Task: estimate the transition-state theory on optB88-vdW//r²SCAN+rVV10 (no better than guessing on published processes) result for the initial uptake of (tert-butyl)phosphine with no inhibitor on unpassivated Si(100) with a p(2×2) asymmetric-dimer structure compared to a-HfO2 with 6.7 OH sites per square nanometer (at 10 Pa precursor) (remark: r2SCAN+rVV10 missed its lab check on sticking probabilities; first steps on ideal surfaces, not a film's selectivity; one patch of a glass that a learned potential made; the limits are for a further step that takes 1 s or no time; this approach missed its lab check on selectivity; uptake on bare Si may be too low).
Answer: decadic logarithm of the rate of uptake on adsorbate-free Si normalised to that on HfO2 (lower bound, 400 °C) 3.5, decadic logarithm of the rate of uptake on adsorbate-free Si normalised to that on HfO2 (lower bound, 500 °C) 2.2, decadic logarithm of the rate of uptake on adsorbate-free Si normalised to that on HfO2 (lower bound, 600 °C) 2.0, upper limit at 400 °C of log10(uptake rate on bare Si / uptake rate on HfO2) 14.2, upper limit at 500 °C of log10(uptake rate on bare Si / uptake rate on HfO2) 13.0 and upper limit at 600 °C of log10(uptake rate on bare Si / uptake rate on HfO2) 12.1